Computed values

Q: What does RPBE on rescaled r2SCAN geometries give for a freestanding (110) thin film (t = 1.35 nm) of Rh (Fm-3m) (thickness of 10 atomic planes) (remark: functionals differ widely on its moments)?
A: The density of states at the Fermi level is 1.56 states/(eV atom).

Task: estimate the r2SCAN-D4/SMD//B3LYP-D4 with no outer waters result for the aqueous conversion of [Co(HO2)3(H2O)3]⁻ (octahedral, quartet, ligand bound by 3 O, protonated at O ×3) to [Co(HO2)3(H2O)]⁻ (tetrahedral, quartet, ligand bound by 3 O, protonated at O ×3) (balanced by liquid water; ligand, in any protonation state: peroxide) (remark: not checked against measurements).
Answer: standard free energy change ΔG° at 25 °C -18.9 kJ/mol

Task: estimate the RPBE + dilute-defect thermodynamics result for an Al vacancy defect (VAl) in RuAl (Pm-3m) (remark: the same calculation in r2SCAN missed its lab check on diffusion in compounds; uses lower magnetic states in which it wasn't relaxed).
Answer: effective formation energy at 300 °C in the stoichiometric crystal 3.10 eV, effective defect formation energy E_f,eff from the local Arrhenius slope of concentration at 300 °C, off-stoichiometric with 0.2 at.% excess Al 3.63 eV and effective defect formation energy E_f,eff from the local Arrhenius slope of concentration at 300 °C, off-stoichiometric with 0.2 at.% excess Ru 2.57 eV

Task: estimate the r2SCAN with spin–orbit coupling + Boltzmann transport with a constant relaxation time result for YWC2 (Pnma) (after r2SCAN structural relaxation, unit cell with b < a < c) (remark: the same calculation in r2SCAN missed its lab check on Hall coefficients for a constant mean free path; the mean Hall coefficient's sign depends on the scattering that is assumed; so anisotropic that a polycrystal's value can lie far from the mean).
Answer: 295 K ordinary Hall coeff. (low field, B along a, − for electrons, + for holes) 1.25 ×10⁻¹⁰ m³/C, ordinary low-field Hall coefficient R_H for B ∥ b at 295 K (negative for electrons) -9.31 ×10⁻¹⁰ m³/C, ordinary Hall coefficient R_0 in the low-field limit (T = 295 K, H ∥ c, negative for electrons) 7.77 ×10⁻¹⁰ m³/C and direction-averaged ordinary low-field Hall coefficient R_H at 295 K (negative for electrons) -0.095 ×10⁻¹⁰ m³/C

Task: estimate the HSE06-D3(BJ)//r2SCAN+rVV10 result for the reaction HfCpCl3 → Hf(C5H5)Cl2* + Cl* (HfCpCl3 = trichloro(cyclopentadienyl)hafnium) on monoclinic ZrO2(-111), hydroxylated (4.5 bridging OH per nm²) (in-plane cell area 1.33 nm²) (remark: r2SCAN+rVV10 missed its lab check on barriers).
Answer: E_TS relative to the separated reactants -2.50 eV

Task: estimate the harmonic transition-state theory on r2SCAN+rVV10//rev-vdW-DF2 result for MoOCl4* → MoOCl3* + Cl* on Mo(110) precovered with 8.0 Cl/nm² (slab cell with a surface area of 1.12 nm²) (remark: the same calculation in rev-vdW-DF2 missed its lab check on clean surfaces' barriers; the layer rearranges into a higher form than its reference, and a lower one may exist; an adsorbed state may be short-lived; only an estimate, as no saddle converged; may be too fast, as any rise to the separated fragments isn't counted).
Answer: log10 k_f(200 °C) in s⁻¹ 8.0, log10 k_f(300 °C) in s⁻¹ 9.1 and log10 k_f(400 °C) in s⁻¹ 9.9

Q: What does r2SCAN+rVV10 give for the band of the O-H stretch of OH bonded to two Al (one mode per cell) at the reacting site after the step O-H* + SiH3(NSi2H6) → O-SiH3* + disilazane on α-Al2O3(0001) (hydroxylated, bridging OH: 15.3 nm⁻²) (1.4 nm² per periodic cell) (remark: not checked against measurements; the product may have lower forms)?
A: The per-cell infrared absorption intensity for light polarized normal to the surface is 52 km/mol.

Q: What does DFT-r2SCAN give for a Ga atom (bonded to 5 O; 3.82 Å from the defect) at an O vacancy holding two H (charge +2; as one H on metal and a hydroxyl; the missing O was bonded to 2 Ga and 1 Zn; nearest metals Ga at 1.9 Å, Ga at 2.0 Å, Zn at 2.9 Å, Ga at 3.3 Å and Ga at 3.3 Å) in a-In–Ga–Zn–O with cation ratio In:Ga:Zn = 1:3:2 (remark: such values missed their lab check; a learned potential made the glass)?
A: The quadrupole interaction constant C_Q of the ⁷¹Ga nucleus is 25.0 MHz and the η (EFG) is 0.35.

Task: estimate the DFT-r2SCAN result for F_O in amorphous In-Ga-Zn-O (In:Ga:Zn = 4:1:1) (charge -1, as a fluoride ion, with two electrons trapped near it, with F bonded to Zn at 2.08 Å, Ga at 2.18 Å, In at 2.36 Å, In at 2.46 Å) (remark: a learned potential made the glass; in a larger cell the conduction band may take its electrons).
Answer: ω_max of the defect (harmonic, host fixed) 295 cm^-1 and Bader effective charge of that F -0.82 e

Task: estimate the LAK ΔSCF on r2SCAN geometries result for a Ga atom (with a share of the trapped electrons; neighbours O at 1.82, 1.88 and 1.93 Å; nearest metal Ga at 2.35 Å; 4.18 Å from the defect) at interstitial H (charge -1; as a hydroxyl; nearest metals Zn at 2.3 Å, Zn at 2.4 Å, Ga at 2.4 Å, Zn at 2.7 Å and Zn at 2.9 Å) in a-In–Ga–Zn–O with cation ratio In:Ga:Zn = 1:3:6 (remark: not checked against measurements; a learned potential made the glass; metals trap two of the electrons, and in HSE06 such forms are almost never as stable as charge +1; without the cell's charged background, about 0.2 eV higher per unit of positive charge).
Answer: Ga 2p XPS binding energy shift vs. the mean over Ga atoms in the defect-free film -0.50 eV

Task: estimate the DFT-PBEsol result for rutile TiO2 with 1 Sc for Ti and 1 interstitial Li in 8 formula units (lowest arrangement found, stress-free, space group P1) (remark: not checked against measurements).
Answer: softest optical mode frequency at Γ (25 atoms per cell, LO-TO splitting not included) 50 cm^-1 and Gamma-point frequency of the top optical branch (25-atom cell, nonanalytic term omitted) 793 cm^-1

Q: What does HSE06 on r2SCAN+rVV10 geometries give for t-phase Hf0.5Zr0.5O2 (P42/nmc) with 3.12% Sr (cation-site basis) and 1.56% compensating O vacancies (O-site basis) (Zr16Hf15SrO63 SQS supercell, one configuration, matched to the polar phase's (001) plane at 0% biaxial strain, own lowest-energy orientation) (remark: not checked against measurements; the tetragonal cell is distorted, and is tetragonal only on average)?
A: The calculated E_gap (counting any defect levels) is 5.63 eV.

Q: What does rev-vdW-DF2//r2SCAN+rVV10 give for the reaction Mo(CO)6 → Mo(CO)5* + CO* at a full inhibitor layer of bis(dimethylamino)dimethylsilane (bound by SiMe2(NMe2)2 → SiC4H12N* + C2H6N*; 1.3 per nm²), less one molecule per cell, on clean W(110) surface (in-plane cell area 1.48 nm²) (remark: not checked against measurements)?
A: The ΔE_rxn (separated reactants → adsorbed products) is -5.02 eV.

Q: What does HISS give for O_i point defect near the interface of a-Al2O3 on a-InGaZn4O7 (host a-Al2O3, depth from interface 2: 2.3 Å, bonded neighbors: 3 Al at q = 0, 3 Al at q = -2) (remark: one site in one model; shallow levels aren't counted; the defect moves or rebonds away from this site)?
A: The q(E_F = E_VBM), a-InGaZn4O7 is 0.00 e and the equilibrium charge state at E_F = E_C in a-InGaZn4O7 is -2 e.

Q: What does r2SCAN with semicore states give for an O atom (bonded to 3 In and 1 Ga at 2.00 to 2.29 Å) in a-In–Ga–Zn–O with cation ratio In:Ga:Zn = 2:1:1 (defect-free, melt-quenched sample 6) (remark: such values missed their lab check; a learned potential made the glass)?
A: The ¹⁷O quadrupole coupling C_Q (eQV_zz/h) is 1.33 MHz.

Task: estimate the HSE06 (relaxed in HSE06) result for an interstitial O2 molecule in amorphous In-Ga-Zn oxide (In:Ga:Zn = 2:1:2) (at a site beside a void where it rests at charge 0 as a triplet O2 molecule, with O bonded to no metal, and O bonded to Zn at 2.32 Å, Fermi level at the conduction band minimum, against O2 gas) (remark: a learned potential made the glass; not checked against measurements, and a related check on crystals missed; without dispersion; one site in one model).
Answer: defect formation energy, q = 0 1.40 eV and defect formation energy, q = -2 0.07 eV

Q: What does r2SCAN+rVV10 give for the reaction CH3* + H* → CH4(g) (recombinative desorption) at two neighbouring atoms of a step's edge (Si-CH3 and Si-H) on otherwise H-terminated Si(001)-(2×1) with nonrebonded SB steps (in-plane supercell area 4.73 nm²)?
A: The zero-point energy correction to the activation energy is -0.11 eV.

Task: estimate the transition-state theory on ωB97M-V//PBE0-D3(BJ) result for the gas-phase reaction Ru(hfac)2 + H2O → Ru(OH)(hfac) + Hhfac (hfac: hexafluoroacetylacetonato) (remark: not checked against measurements; the saddle lies below the separated products; a ground state's spin is unsure; a lower saddle may have been missed; the barrier from the reactants' complex may be much higher).
Answer: log10(k′/s⁻¹), with k′ the pseudo-first-order rate constant at 100 Pa co-reactant and 200 °C -13.6, log10(k′/s⁻¹), with k′ the pseudo-first-order rate constant at 100 Pa co-reactant and 300 °C -10.8 and log10(k′/s⁻¹), with k′ the pseudo-first-order rate constant at 100 Pa co-reactant and 400 °C -8.8

Task: estimate the r2SCAN with semicore states result for an O atom (bonded to 2 In and 1 Zn at 1.89 to 2.10 Å) in low-density a-InGaZnO4 model with ρ = 4.75 g·cm⁻³ (defect-free, melt-quenched sample 5) (remark: such values missed their lab check; a learned potential made the glass).
Answer: ¹⁷O quadrupole coupling C_Q (eQV_zz/h) 5.10 MHz

Task: estimate the CCSD(T)//ωB97X-D3(BJ) result for the gas-phase ion-pair formation e⁻ + AlMe2(NH2) → AlMe(NH2)⁺ + CH3⁻ + e⁻ (remark: not checked against measurements).
Answer: thermodynamic energy threshold E_thr at 0 K 9.94 eV

Q: What does PBE0-D3(BJ)//ωB97X-D3(BJ) give for the gas-phase dissociative ionization e⁻ + Et2S2 → CH3CH2SSCH2CH2 + H⁺ + 2 e⁻ (parent molecule: diethyl disulfide) (remark: not checked against measurements)?
A: The thermodynamic energy threshold E_thr at 0 K is 17.74 eV.

Task: estimate the DFT-r2SCAN result for an O atom (bonded to 4 Zn; 2.69 Å from the defect) at interstitial H (charge -1; as H on metal; nearest metals Zn at 1.7 Å, Zn at 1.7 Å, In at 2.8 Å, Ga at 3.0 Å and Zn at 3.4 Å) in a-In–Ga–Zn–O with cation ratio In:Ga:Zn = 1:1:4 (remark: such values missed their lab check; a learned potential made the glass; usually not the lowest form at this charge; the sign means little, as η is near 1).
Answer: ¹⁷O quadrupole coupling C_Q (eQV_zz/h) 1.98 MHz and η (EFG) 0.97

Q: What does DFT-r2SCAN give for a Zn atom (bonded to 5 O; 3.96 Å from the defect) at interstitial H (charge +1; as a hydroxyl; nearest metals Zn at 2.5 Å, Zn at 2.5 Å, Zn at 2.5 Å, Zn at 2.6 Å and Zn at 2.7 Å) in amorphous In-Zn oxide (In:Zn = 1:5) (remark: such values missed their lab check; a learned potential made the glass)?
A: The ⁶⁷Zn quadrupolar coupling constant C_Q is 17.3 MHz and the η (EFG) is 0.71.

Task: estimate the r2SCAN+rVV10 result for polar o-phase (Pca21) ZrO2 containing uncompensated O vacancies at a site concentration of 1.56% (variable-cell relaxation to zero stress, Zr32O63 supercell).
Answer: mass density 6.023 g/cm³ and effective polar phonon frequency ω_eff 309 cm^-1